cassiterite (stannic oxide), substitutional Re impurity at the Sn site, charge +2, spin 1/2, about D2h symmetry, nucleus: Sn with 6 O at 2.04 to 2.14 Å, 3.22 Å from the atom with the most spin, mean of 2 alike
functional: PBEsol on HSE06 geometries
remark: the isotropic part lacks core polarization
isotropic ¹¹⁹Sn hyperfine coupling a: -1487 MHz
axial ¹¹⁹Sn hyperfine coupling b (A∥ = a + 2b): -24.2 MHz